First-principles data

GGA-PBEsol run on Sn5PbC4Ge2 (space group P1) finished: aggregate compressional wave velocity VP = 4.780 km s⁻¹, isotropic aggregate VS = 2.745 km s⁻¹, Debye temperature from elastic wave velocities = 335.0 K
GGA-PBEsol run on AlCoMnTa (space group No. 216) finished: aggregate compressional wave velocity VP = 6.193 km s⁻¹, isotropic aggregate VS = 3.531 km s⁻¹, Debye temperature from elastic wave velocities = 501.0 K
PET-OMAD-S (machine-learned potential) run on Mg3Sr (space group Fm-3m) finished: aggregate compressional wave velocity VP = 4.271 km s⁻¹, isotropic aggregate VS = 2.290 km s⁻¹, Debye temperature from elastic wave velocities = 252.3 K
GGA-PBEsol run on CuIn2Co (space group No. 123) (remark: not the ground state) finished: aggregate compressional wave velocity VP = 4.314 km s⁻¹, isotropic aggregate VS = 2.074 km s⁻¹, Debye temperature from elastic wave velocities = 278.8 K
GGA-PBEsol run on ordered Ga0.5Al0.5Sb (space group No. 25) finished: aggregate compressional wave velocity VP = 4.364 km s⁻¹, isotropic aggregate VS = 2.485 km s⁻¹, Debye temperature from elastic wave velocities = 268.1 K
PET-OMat-S (machine-learned potential) run on AgNiTe (space group No. 216) finished: aggregate compressional wave velocity VP = 3.653 km s⁻¹, isotropic aggregate VS = 1.489 km s⁻¹, Debye temperature from elastic wave velocities = 186.8 K
GGA-PBEsol run on Mo3V2Hf (space group No. 65) finished: aggregate compressional wave velocity VP = 5.213 km s⁻¹, isotropic aggregate VS = 2.295 km s⁻¹, Debye temperature from elastic wave velocities = 311.2 K
GGA-PBEsol run on Al4Cu2NiCoPt2 (space group No. 8) finished: aggregate compressional wave velocity VP = 5.099 km s⁻¹, isotropic aggregate VS = 2.437 km s⁻¹, Debye temperature from elastic wave velocities = 336.9 K
GGA-PBEsol run on TiMo2 (space group Cmmm) finished: aggregate compressional wave velocity VP = 5.712 km s⁻¹, isotropic aggregate VS = 2.461 km s⁻¹, Debye temperature from elastic wave velocities = 333.7 K
GGA-PBEsol run on ordered Zr0.5Ti1.5N (space group No. 38) finished: aggregate compressional wave velocity VP = 8.115 km s⁻¹, isotropic aggregate VS = 4.646 km s⁻¹, Debye temperature from elastic wave velocities = 654.3 K
MACE-MPA-0 (machine-learned potential) run on half-Heusler TiIrAs (space group F-43m) finished: aggregate compressional wave velocity VP = 5.059 km s⁻¹, isotropic aggregate VS = 2.081 km s⁻¹, Debye temperature from elastic wave velocities = 269.2 K
PET-OMAD-S (machine-learned potential) run on cubic perovskite cesium cadmium trichloride finished: aggregate compressional wave velocity VP = 3.645 km s⁻¹, isotropic aggregate VS = 1.984 km s⁻¹, Debye temperature from elastic wave velocities = 216.5 K